## amorphous In-Ga-Zn oxide (In:Ga:Zn = 1:2:1), O atom (bonded to 2 Ga and 1 Zn; 3.19 Å from the defect) at interstitial H (charge -1; as a hydroxyl; nearest metals Ga at 2.5 Å, Ga at 2.6 Å, Zn at 2.6 Å, In at 2.8 Å and Ga at 2.8 Å)
r2SCAN results
remark: such values missed their lab check; a learned potential made the glass; it may ionize in a larger cell; metals trap two of the electrons, and in HSE06 such forms are almost never as stable as charge +1
NQCC C_Q for ¹⁷O: 4.79 MHz
η_Q: 0.38

## low-density non-crystalline InGaZnO₄ (mass density 5.24 g/cm³), H atom (neighbours Ga at 1.65 Å (which has 3 O), Zn at 1.94 Å (3 O); nearest O at 2.58 and 2.74 Å) at an O vacancy holding one H (charge 0; as H on metal; the missing O was bonded to 1 In, 1 Ga and 1 Zn; nearest metals Ga at 1.9 Å, Zn at 2.3 Å, In at 2.3 Å, Zn at 2.7 Å and In at 3.2 Å)
r2SCAN results
remark: not checked against measurements; a learned potential made the glass; it may ionize in a larger cell; this form is never the stable one in HSE06
isotropic part of the ¹H hyperfine tensor: 40.5 MHz
¹H HFCC (smallest-magnitude principal component): 37.3 MHz
¹H A-tensor principal value (middle by absolute value): 38.8 MHz
¹H hyperfine interaction along the principal axis of strongest coupling: 45.3 MHz

## an isolated pair of neutral Si and Sr atoms, lowest electronic state found, classical scattering by the repulsive part of the potential, by centre-of-mass energy
scalar-relativistic LDA results
remark: not checked against measurements
transport cross section at 100 eV: 3.93 Å²
transport cross section at 300 eV: 2.24 Å²
transport cross section at 1000 eV: 1.06 Å²
transport cross section at 3000 eV: 0.496 Å²

## gaseous ZnH(OtBu), name: (tert-butoxo)hydridozinc
B2GP-PLYP-D3(BJ)//ωB97X-D3(BJ) results
remark: not checked against measurements
VIE: 9.44 eV
adiabatic ionization energy (AIE): 9.00 eV

## second intermediate in the aqueous cleavage of the Si-Si bond of Si(OH)3-SiH3 (a cluster model of silicon) by HF2⁻ with NH4⁺, 3 further explicit waters, etchant at 1 mol/L, its parts already together, associative path; at this point: with the bond broken and a new group on the center
ωB97M-V/SMD//B3LYP-D4 results
IAO net charge q(Si) of the central atom: 1.99 e
IAO charge q(Si) of the leaving atom: -0.22 e
Wiberg bond index of the newly formed Si–F bond: 0.62

## surface decomposition of SiI₂OCH₃* to SiIOCH₃* + I* on the Si termination of TaSi₂(101̄2)
rev-vdW-DF2 results
remark: not checked against measurements; a pose with a barely broken bond is lower; the surface itself rearranges
reaction energy for separately adsorbed reactants and products: -0.40 eV

## amorphous oxide of In and Zn in the atomic ratio 2:1, O atom (bonded to 3 In; 3.35 Å from the defect) at an O vacancy (charge +2; the missing O was bonded to 3 In and 1 Zn; nearest metals In at 2.1 Å, In at 2.2 Å, Zn at 2.3 Å, In at 2.7 Å and Zn at 3.2 Å)
LAK on r²SCAN geometries results
remark: such values missed their lab check; a learned potential made the glass; includes a lasting rearrangement of the glass
NQCC C_Q for ¹⁷O: 4.59 MHz

## adsorbed CCHCHCHCHC on Ru(101̄1)
rev-vdW-DF2 results
net Bader charge of the adsorbate: -1.34 e
adsorption-induced work function change at a coverage of one adsorbate per 0.93 nm²: -0.75 eV
harmonic ν_max of the adsorbate: 3071 cm-1

## F⁻ + RuOF₂⁺ ion-pair channel of gas-phase RuOF₃ under electron impact
r²SCAN-D4//ωB97X-D3(BJ) results
remark: not checked against measurements; a ground state's spin is unsure
thermodynamic energy threshold E_thr at 0 K: 10.37 eV

## C₂H₂ on an initially clean (010) face of NiSi, orthorhombic Pnma cell, shortest axis b, coverage 0.89 per nm², intact
vdW-DF2 results
remark: not checked against measurements; the thin slab distorts; the surface is metastable, as it has a lower form
energy of adsorption, negative when adsorption is favorable: -2.15 eV

## amorphous oxide of In and Ga in the atomic ratio 1:5, Ga atom (bonded to 6 O; 3.61 Å from the defect) at an O vacancy (charge +2; the missing O was bonded to 1 In and 3 Ga; nearest metals In at 2.0 Å, Ga at 2.2 Å, Ga at 2.4 Å, Ga at 2.8 Å and Ga at 3.3 Å)
r2SCAN results
remark: not checked against measurements; a learned potential made the glass; includes a lasting rearrangement of the glass; without the cell's charged background, about 0.2 eV higher per unit of positive charge; with the core hole its sign may differ
ΔE_B(Ga 1s, initial state) with respect to the pristine-film Ga average: -0.36 eV
initial-state Ga 1s core-level shift (CLS) from the same atom's binding energy in the pristine structure: 0.03 eV

## elementary step SiCH₃* + H* → CH₄* + Si* on tetragonal WSi₂(112) with Si termination
harmonic transition-state theory on RPBE//rev-vdW-DF2 results
log10 of the forward rate constant in s⁻¹ at 200 °C, per site at unit coverages: -9.7
log10 of the forward rate constant in s⁻¹ at 300 °C, per site at unit coverages: -5.6
log10 of the forward rate constant in s⁻¹ at 400 °C, per site at unit coverages: -2.8
log₁₀(k_−1/s⁻¹), reverse step, per site with θ = 1 for each reacting adsorbate, T = 300 °C: -5.4

## Al₇BN₈ (Cm, no. 8), As_Al defect, an ordered alloy, on the 4b site with 4 N neighbours at a mean 1.90 Å
r2SCAN results
remark: this charge state isn't settled
As–N nearest-neighbour bond length for charge -4: 2.15 Å
displacement of As from the lattice site in charge state -4: 0.72 Å

## amorphous In-Ga-Zn oxide (In:Ga:Zn = 2:1:1), O atom (bonded to 2 In and 1 Ga; 1.78 Å from the defect) at interstitial H (charge -1; as a hydroxyl; nearest metals Zn at 2.5 Å, Ga at 2.8 Å, In at 2.8 Å, In at 3.0 Å and In at 3.0 Å)
LAK on r²SCAN geometries results
remark: such values missed their lab check; a learned potential made the glass; it may ionize in a larger cell; metals trap two of the electrons, and in HSE06 such forms are almost never as stable as charge +1
NQCC C_Q for ¹⁷O: -3.92 MHz

## alpha-Al2O3 (R-3c), H on O's site, charge +1, no free-carrier scattering, averaged over directions
PBEsol (partly with r²SCAN force constants) + T-matrix and Boltzmann transport results
remark: the same calculation in r2SCAN missed its lab check on dopants that give free carriers; the defect's scattering is probably a little low
critical defect density n_c for a 10% loss of lattice thermal conductivity (LTC) at 300 K: 1.2e+20 per cm³

## Sn–O bond-breaking reaction with two HF in aqueous etching of SnO₂, modeled by the Sn(OH)₃-OSn(OH)₃ cluster, 3 further explicit waters, etchant at 1 mol/L, its parts already together, an alternative to the lowest path found, a path on which the metal first binds the new group
ωB97M-V/SMD//B3LYP-D4 results
remark: this method missed its lab check; the metal has fewer neighbors than in many solids, so may react far more easily than its film; the metal may hold too few waters; ωB97M-V's barriers on metals are below measured ones; forms with a further bridge, which can be much lower, were left out
Gibbs free energy barrier at 25 °C (largest rise from the reactants or any preceding minimum): 67.8 kJ/mol